Computed values

DFT (PBEsol) predicts that Pd2Te3 in No. 166 has an atomic volume of 23.1 Å³/atom.

HISS+SOC gives neutral Ge on the Si site (next to 3 Ge, 2 Si, 2 V and 3 W) in VWGeSi3 in No. 38 (36-atom cell) an average DOS within approximately ±0.4 eV of the Fermi level of 0.251 states/eV per atom.

DD-r2SCANH gives a neutral Cs vacancy defect (next to 6 H) in Cs3H2Br in No. 164 (24-atom cell) a calculated energy gap between occupied and unoccupied states of 0.000 eV, a net spin magnetic moment per cell of 1 Bohr magnetons and a maximum local spin moment of 0.077 Bohr magnetons.

GW (G₀W₀@r2SCAN) predicts that a Pd dopant on a Si site in K2NiF4-type Ca2SiO4 (1 in 5) has a calculated largest spacing between adjacent energy levels near the Fermi level of 4.222 eV and a calculated energy gap between occupied and unoccupied states of 4.222 eV.

HSE06 hybrid DFT gives YbCdGe in No. 157 an average DOS within approximately ±0.4 eV of the Fermi level of 0.102 states/eV per atom.

HSE06 hybrid DFT gives Mn substituting for Pt in PtN2 in Pa-3 (6.25% Mn) an a of 4.778 Å, an average nearest-neighbor distance at the 6-coordinate dopant site of 2.049 Å and a volume change per atom of -0.300 %.

HSE06 hybrid DFT predicts that the (100) face of Sn2GeSiO8 in No. 44 (9.7 Å film) has an E_vac − E_CBM of 5.24 eV.

DFT (PBEsol) gives Pd16Te15Cl in P-6m2 an average DOS within approximately ±0.4 eV of the Fermi level of 0.524 states/eV per atom.

r2SCAN meta-GGA predicts that the (11-20) face of BaPtZn in No. 187 (8.8 Å film) has a calculated bandgap energy of 0.00 eV.

r2SCAN meta-GGA predicts that the (100) face of Fe2Co3Ni2 in No. 12 (3.8 Å film) has a magnetization M of 1.89 Bohr magnetons per atom.

PET-OMat-S (machine-learned potential) predicts that Hf5C4N in No. 12 has a ΔEf of -1.22 eV/atom.

HSE06 hybrid DFT gives the (100) face of La3Pd2Si2N3 in No. 139 (3.9 Å film) an average DOS within approximately ±0.2 eV of the Fermi level of 0.335 states/eV per atom.

HSE06 hybrid DFT predicts that a Li dopant on a Cu site in SrCuGe in No. 129 (1 in 8) (remark: doubtful: it includes the strain energy of another functional's geometry) has a substitutional energy of -0.22 eV.

r2SCAN meta-GGA predicts that the (110) face of L10 FeNi in No. 123 (10.5 Å film) has an E_vac − EF of 4.58 eV.

rev-vdW-DF2 predicts that the (100) face of LaIr2GaGe in No. 129 (6.3 Å film) (remark: doubtful: it includes the strain energy of another functional's geometry) has an E_surf of 1.55 J/m^2.

DFT (PBEsol) gives the (110) surface of TiRuCoGe in F-43m (4.2 Å film) a mean nearest-neighbour (NN) spacing of 2.384 Å, a geometric slab thickness excluding atomic radii of 2.225 Å and a separation of the closest pair of atoms of 2.335 Å.